Computed values

At the DFT (LDA) level, cubic LaAg3 (space group Fm-3m) (remark: doubtful) shows a density of states within about 0.4 eV of the Fermi level of 0.536 states/eV per atom.
According to DFT-r2SCAN, Va_Si^0 (site 1 of 7) in monoclinic ordered Sn0.3Si0.7 (space group Cm) (30-site supercell) has a theoretical gap between filled and empty levels of 0.000 eV.
According to DFT-PBEsol, cubic AlCuRu(110) surface (space group F-43m) (7.9 Å slab) has a work function of 4.55 eV.
At the DFT-HSE06 level, Va_Sn^0 in cubic SnTiBa2O6 (space group Fm-3m) (40-site supercell) shows a theoretical widest gap near the Fermi level of 3.197 eV, a theoretical gap between filled and empty levels of 0.000 eV and a largest spin moment on one atom of 0.438 μB.
At the PBE+D3(BJ) level, the (11-20) surface of GaAlNP (space group R3m) (5.3 Å film) (remark: doubtful: it includes the strain energy of another functional's geometry) shows a surface energy of 1.06 J/m².
At the DFT-PBE level, the (100) surface of LaPd2Al2 (space group P4/nmm) (6.6 Å film) shows a work function of 3.69 eV.
At the PET-OMat-S+D3(BJ) (machine-learned potential) level, monoclinic GaInAlSe2S (space group Cm) shows a bulk modulus of 27 GPa.
According to PBE+D3(BJ), trigonal La2PI2 (space group P-3m1) has a volume of 34.2 Å³ per atom.
At the DFT-PBEsol level, Ta2NbC3 (space group Immm) shows a density of 12.37 g/cm³, a mean distance to the nearest neighbour of 2.216 Å, a lattice constant a of 3.141 Å, a lattice constant b of 4.447 Å, a lattice constant c of 9.432 Å and a mean distance from Ta to its 6 nearest neighbours of 2.218 Å.
At the r2SCAN+D3(BJ) level, Sn substituting for Sb in paraelectric SbSI (space group Pnma) (1 in 8) shows a lattice constant a of 8.663 Å, a lattice constant b of 4.061 Å, a lattice constant c of 10.31 Å, a mean distance from the doped site to its 3 nearest neighbours of 2.637 Å and a change in volume per atom of 0.279 %.
According to MACE-MPA-0 (machine-learned potential), O_i^0 in rutile-type IrO2 (O-rich environment, 24 atoms per supercell) has a formation energy of 2.66 eV.
According to vdW-DF, monoclinic MgSiO3 (space group C2/m) has an electron effective mass of 0.45 electron masses.